DFT results

According to LDA, CaAl2Se3S (Ccc2) (remark: doubtful: it includes the strain energy of another functional's geometry) has a ΔE<sub>mix</sub> vs. Cccm CaAl<sub>2</sub>Se<sub>4</sub> and Cccm CaAl<sub>2</sub>S<sub>4</sub> of 8.469 meV/atom.